Rh3BSn [P4/mbm] by GGA-PBEsol → B0 225 GPa
V2SnPt2Se10 [Cm, No. 8], 2D sheet, 1 monolayer by r2SCAN+D3(BJ) → work function φ 5.67 eV
Ti4MoSi3 [Cmmm, No. 65], H_i^0, 32-atom simulation cell, with respect to the elemental phases by r²SCAN → ΔEf -0.36 eV
Ta2AlC MAX phase [P63/mmc], Pb substituting for Ta, 1 in 16 by HSE → average DOS within approximately ±0.4 eV of the Fermi level 0.275 states/eV per atom
Rh4NiZn [C2/m, No. 12] by PET-OMat-S (machine-learned potential) → arithmetic mean of the Voigt and Reuss shear moduli 92.14 GPa, isotropic Young's modulus in the Voigt–Reuss–Hill (VRH) scheme 239.8 GPa, Hill-averaged Poisson ratio 0.301, polycrystalline longitudinal sound velocity 5.437 km/s, isotropic aggregate VS 2.900 km/s, θD from elastic constants 404.8 K
Ti2V3C4 [C2/m, No. 12] by PET-OMAD-S (machine-learned potential) → wavenumber of the lowest-lying optical phonon at the Brillouin zone centre (negative if imaginary) 201.6 cm⁻¹
YRu2Ga2B [P4/mmm, No. 123], V_Ga^0, 24 atoms per supercell by optB88-vdW → average DOS within approximately ±0.4 eV of the Fermi level 0.442 states/eV per atom
Ti4N3 [I4/mmm], (100) surface, 10.4 Å film by r²SCAN → average nearest-neighbour interatomic distance 2.043 angstrom, film thickness t from the outermost nuclear positions 8.632 angstrom, shortest interatomic distance 1.989 angstrom
AgP2VS6, Sb_P in a sheet, 1 in every 4 substituted by r²SCAN (remark: not the ground state; doubtful) → VBM depth below vacuum 6.20 eV
BaSrMn2O5 [P4/mmm] by HSE (remark: not the ground state) → average DOS within approximately ±0.4 eV of the Fermi level 0.072 states/eV per atom, spin polarization near EF 100 %, largest single-site spin moment (m_max) 3.470 Bohr magnetons
Sc2IrCu [P4/mmm, No. 123], V_Ir^0, 32-atom simulation cell, with respect to the elemental phases by r²SCAN → ΔEf 2.67 eV
AlGaS2I2 [Pc, No. 7] by BEEF-vdW → ΔHf -0.88 eV/atom
Sc4SbTeS2 [P2/m, No. 10] by PET-MAD-S 1.6 (machine-learned potential) → average volume per atom 21.2 Å^3/atom
NbMoSe3Te [P-3m1, No. 164], Bi_Se (site 3 of 3), 1 in every 18 substituted by HSE (remark: doubtful: it includes the strain energy of another functional's geometry) → energy of substitution 2.13 eV
ScAg2Zn [P4mm, No. 99], V_Sc^0, 32-atom simulation cell, with respect to the elemental phases by r²SCAN → ΔEf 1.86 eV
Hf5Ga2Sb [Fmmm, No. 69], As_Sb, 1 in every 4 substituted by PET-MAD-S 1.6 (machine-learned potential) → energy of substitution -0.53 eV